When molybdenum replacing titanium in rutile (titanium(IV) oxide) (net spin moment: 1 μB for charge +1, 2 μB for charge 0) is calculated with DFT-HSE06 (remark: depends on the cell's size), the mass-weighted displacement ΔQ between the charge states (+1/0) is 3.41 amu^½ Å and the largest displacement of an atom between the charge states (+1/0) is 0.15 Å.
We ran DFT-HSE06 on O_As defect near the interface between Al2O3 and As-terminated In0.5Ga0.5As(001) (9.4 Å into the In0.5Ga0.5As from interface 2, the lower As-terminated (001) face of In0.5Ga0.5As against Al2O3, at a site bonded to 2 Ga + 2 In) (remark: one site in one model; one charge is only metastable; this method missed its lab check; includes rebonding) and found that its mass-weighted displacement ΔQ between the charge states (0/-1) is 12.6 amu^½ Å.
When a missing oxygen atom in zirconium(IV) silicate (space group I4_1/amd) (net spin moment: 0 μB for charge +2, 1 μB for charge +1) is calculated with DD-r²SCAN (remark: one charge is never the lowest (negative U)), the mass-weighted displacement ΔQ between the charge states (+2/+1) is 6.52 amu^½ Å and the largest displacement of an atom between the charge states (+2/+1) is 0.85 Å.
When Sr on Hf's site next to interstitial Li in monoclinic HfO2 (space group P21/c) (net spin 1 μB at charge +2 and 0 μB at charge +1) is calculated with DD-r²SCAN, the mass-weighted displacement ΔQ between the charge states (+2/+1) is 3.41 amu^½ Å and the largest displacement of an atom between the charge states (+2/+1) is 0.27 Å.
When Cl on S's site in 2H-MoS2 (space group P63/mmc) (net spin 0 μB at charge +1 and 1 μB at charge 0) is calculated with HISS, the mass-weighted displacement ΔQ between the charge states (+1/0) is 1.89 amu^½ Å and the largest displacement of an atom between the charge states (+1/0) is 0.17 Å.
When a defect pair of magnesium replacing aluminum and a missing aluminum atom in wurtzite aluminium nitride (space group P6_3mc) (net spin moment: 2 μB for charge 0, 3 μB for charge -1) is calculated with DFT-r2SCAN (remark: the spin is unsure; may be a broken-symmetry spin state), the mass-weighted displacement ΔQ between the charge states (0/-1) is 0.81 amu^½ Å and the largest displacement of an atom between the charge states (0/-1) is 0.07 Å.
We ran DFT-HSE06 on near-interface V_Ga, fully strained (pseudomorphic) Al0.25Ga0.75N on GaN(0001) (3.5 Å deep in Al0.25Ga0.75N, from interface 2 (N-polar (000-1) GaN against Al0.25Ga0.75N), 4-fold N coordinated) (remark: one site in one model; the defect moves or rebonds away from this site; includes a wider rearrangement of the stack; this method missed its lab check; includes rebonding) and found that its mass-weighted displacement ΔQ between the charge states (+3/0) is 11.4 amu^½ Å.
We ran DFT-r2SCAN on the oxygen self-interstitial in ordered Hf0.5Zr0.5O2 (space group Pc) (net spin moment: 0 μB for charge 0, 1 μB for charge -1) (remark: one charge is never the lowest (negative U)) and found that its mass-weighted displacement ΔQ between the charge states (0/-1) is 3.63 amu^½ Å and its largest displacement of an atom between the charge states (0/-1) is 0.39 Å.
We ran DFT-HSE06 on Si on Hf's site near the interface of orthorhombic Hf0.5Zr0.5O2(100) on amorphous SiO2 (6.3 Å into the orthorhombic Hf0.5Zr0.5O2 from interface 1, at a site bonded to 7 O) (remark: one site in one model; this method missed its lab check; includes rebonding) and found that its mass-weighted displacement ΔQ between the charge states (0/-2) is 8.7 amu^½ Å.
When O on N's site next to interstitial H in wurtzite GaN (space group P63mc) (net spin 0 μB at charge +2 and 1 μB at charge +1, in a metastable form at charge +2) is calculated with DFT-r2SCAN (remark: one charge is never the lowest (negative U); the pair isn't bound at some charges), the mass-weighted displacement ΔQ between the charge states (+2/+1) is 3.75 amu^½ Å and the largest displacement of an atom between the charge states (+2/+1) is 0.38 Å.
We ran DFT-HSE06 on vanadium replacing tin in tetragonal rutile tin(IV) oxide (net spin moment: 1 μB for charge +2, 0 μB for charge +1) and found that its mass-weighted displacement ΔQ between the charge states (+2/+1) is 3.72 amu^½ Å and its largest displacement of an atom between the charge states (+2/+1) is 0.27 Å.
When an O-vacancy defect near the SiO2/Si0.25Ge0.75(001) interface, Si0.25Ge0.75 strain-free (a-SiO2 side, 2.9 Å from interface 2, site with 2 Si nearest neighbors) is calculated with DFT-HSE06 (remark: one site in one model; one charge is only metastable; this method missed its lab check; includes rebonding), the mass-weighted displacement ΔQ between the charge states (+2/0) is 16.0 amu^½ Å.
We ran HSE06+D3(BJ) on an interstitial O atom close to the interface of amorphous HfO2 with single-layer MoS2 (5.5 Å from interface 1 in a-HfO2, coordinated by 1 Hf and 1 O in the +1 charge state and by 3 Hf in the -2 charge state) (remark: one site in one model; a metastable level; includes a wider rearrangement of the stack; the defect moves or rebonds away from this site; its depth differs with its charge; this method missed its lab check; includes rebonding) and found that its mass-weighted displacement ΔQ between the charge states (0/-1) is 13.4 amu^½ Å.
We ran DD-r²SCAN on a defect pair of boron replacing carbon and a missing carbon atom in 4H-carborundum (C(k) and C(k) sites, total magnetization 0 μ_B (q = +1) and 1 μ_B (q = 0)) and found that its mass-weighted displacement ΔQ between the charge states (+1/0) is 1.75 amu^½ Å and its largest displacement of an atom between the charge states (+1/0) is 0.16 Å.
When a defect pair of yttrium replacing aluminum and a missing oxygen atom in corundum (aluminum(III) oxide) (net magnetization 0 μB (q = +2), 1 μB (q = +1), metastable geometry for q = +2) is calculated with DFT-HSE06, the mass-weighted displacement ΔQ between the charge states (+2/+1) is 1.64 amu^½ Å and the largest displacement of an atom between the charge states (+2/+1) is 0.18 Å.
We ran DFT-HSE06 on antisite boron on the nitrogen sublattice in boron nitride (space group F-43m) (net spin moment: 1 μB for charge +1, 2 μB for charge 0) (remark: the spin is unsure) and found that its mass-weighted displacement ΔQ between the charge states (+1/0) is 0.99 amu^½ Å and its largest displacement of an atom between the charge states (+1/0) is 0.22 Å.
When a defect pair of substitutional nitrogen and oxygen at an interstitial site in α-germanium (net spin moment: 1 μB for charge 0, 0 μB for charge -1) is calculated with HISS, the mass-weighted displacement ΔQ between the charge states (0/-1) is 3.81 amu^½ Å and the largest displacement of an atom between the charge states (0/-1) is 0.32 Å.
We ran HISS on a defect pair of silicon replacing gallium and antisite zinc on the gallium sublattice in indium gallium zinc oxide (space group P2/m) (ordered-cation model, N↑ − N↓ equivalent to 1 μB at q = +1 and 0 μB at q = 0) and found that its mass-weighted displacement ΔQ between the charge states (+1/0) is 3.27 amu^½ Å and its largest displacement of an atom between the charge states (+1/0) is 0.18 Å.
When phosphorus replacing silicon in disilicon dinitride oxide (space group Cmc2_1) (net spin moment: 1 μB for charge 0, 0 μB for charge -1) is calculated with HISS (remark: one charge is never the lowest (negative U); it has rearranged away from the named sites), the mass-weighted displacement ΔQ between the charge states (0/-1) is 6.86 amu^½ Å and the largest displacement of an atom between the charge states (0/-1) is 1.02 Å.
We ran DD-r²SCAN on bismuth replacing gallium in beta-gallium sesquioxide (space group C2/m) (Ga sublattice position coordinated by 6 O atoms, mean separation 2.00 Å, total spin magnetization 0 μB (charge state +2), 1 μB (charge state +1)) and found that its mass-weighted displacement ΔQ between the charge states (+2/+1) is 2.12 amu^½ Å and its largest displacement of an atom between the charge states (+2/+1) is 0.16 Å.
We ran DFT-HSE06 on H_i near the a-La2O3/a-HfO2 interface (distance to interface 1 = 3.8 Å, in a-HfO2, CN(O) = 1 at q = +1, CN(Hf) = 2 and CN(La) = 2 at q = -1) (remark: one site in one model; its depth differs with its charge; this method missed its lab check; includes rebonding) and found that its mass-weighted displacement ΔQ between the charge states (+1/-1) is 14.9 amu^½ Å.
We ran HISS on a defect pair of substitutional platinum and lithium at an interstitial site in c-elemental silicon (net spin moment: 0 μB for charge +1, 1 μB for charge 0) (remark: the spin is unsure) and found that its mass-weighted displacement ΔQ between the charge states (+1/0) is 1.56 amu^½ Å and its largest displacement of an atom between the charge states (+1/0) is 0.09 Å.
When the S_O defect near the amorphous Al2O3/1L MoS2 interface (a-Al2O3 side, 6.6 Å from interface 1, site with 3 Al nearest neighbors) is calculated with HSE06+D3(BJ) (remark: one site in one model; includes a wider rearrangement of the stack; this method missed its lab check; includes rebonding), the mass-weighted displacement ΔQ between the charge states (+2/0) is 20.4 amu^½ Å.
When an O vacancy near the interface of SiO2 on GaN(1-100) (5.4 Å into the amorphous SiO2 from interface 1, at a site bonded to 2 Si) is calculated with DFT-HSE06 (remark: one site in one model; this method missed its lab check; includes rebonding), the mass-weighted displacement ΔQ between the charge states (+2/0) is 9.6 amu^½ Å.
When N_O near the a-Al2O3/a-InGa3Zn2O8 interface (distance to interface 1 = 0.2 Å, in a-InGa3Zn2O8, nearest neighbors 1 × Al, 1 × Ga, 1 × Zn) is calculated with DFT-HSE06 (remark: one site in one model; a metastable level; the glass itself may hold the carrier; not converged with the cell's size; this method missed its lab check; includes rebonding), the mass-weighted displacement ΔQ between the charge states (+1/0) is 17.9 amu^½ Å.
We ran DD-r²SCAN on Cd on Ge's site in rutile GeO2 (space group P42/mnm) (net spin 2 μB at charge 0 and 1 μB at charge -1) and found that its mass-weighted displacement ΔQ between the charge states (0/-1) is 0.92 amu^½ Å and its largest displacement of an atom between the charge states (0/-1) is 0.07 Å.
We ran DFT-HSE06 on interstitial O near the interface of SiO2 with the ±c faces of 4H-SiC (4.6 Å inside 4H-SiC at interface 1 with SiO2 (Si face, (0001)), bonds to 1 C plus 1 Si in the 0 charge state and to 3 Si in the -2 charge state) (remark: one site in one model; this method missed its lab check; includes rebonding) and found that its mass-weighted displacement ΔQ between the charge states (0/-2) is 8.0 amu^½ Å.
We ran DD-r²SCAN on antimony replacing hafnium in hafnon (hafnium(IV) silicate) (net spin moment: 0 μB for charge -3, 1 μB for charge -4) (remark: one charge is never the lowest (negative U)) and found that its mass-weighted displacement ΔQ between the charge states (-3/-4) is 3.90 amu^½ Å and its largest displacement of an atom between the charge states (-3/-4) is 0.28 Å.
When a defect pair of carbon replacing oxygen and phosphorus replacing silicon in α-quartz silicon(IV) oxide (net spin moment: 0 μB for charge +3, 1 μB for charge +2) is calculated with HISS (remark: one charge is never the lowest (negative U); the pair isn't bound at some charges; an unsure charge correction), the mass-weighted displacement ΔQ between the charge states (+3/+2) is 9.48 amu^½ Å and the largest displacement of an atom between the charge states (+3/+2) is 0.83 Å.
When As on Ga's site near the interface of Al2O3 on As-terminated GaAs(001) (2.5 Å into the GaAs from interface 2, the lower As-terminated (001) face of GaAs against Al2O3, at a site bonded to 4 As) is calculated with DFT-HSE06 (remark: one site in one model; this method missed its lab check; includes rebonding), the mass-weighted displacement ΔQ between the charge states (+2/0) is 12.2 amu^½ Å.
We ran HISS on a defect pair of carbon replacing silicon and hydrogen at an interstitial site in zincblende Si0.5Ge0.5 (space group F-43m) (atomically ordered alloy, net magnetization 1 μB/cell (q = 0), 0 μB/cell (q = -1), metastable structure at q = -1) (remark: the same atoms are lower as another defect) and found that its mass-weighted displacement ΔQ between the charge states (0/-1) is 2.64 amu^½ Å and its largest displacement of an atom between the charge states (0/-1) is 0.24 Å.
When tin replacing zirconium in monoclinic zirconium(IV) oxide (space group P2_1/c) (net spin moment: 1 μB for charge +1, 0 μB for charge 0) is calculated with DD-r²SCAN, the mass-weighted displacement ΔQ between the charge states (+1/0) is 2.74 amu^½ Å and the largest displacement of an atom between the charge states (+1/0) is 0.17 Å.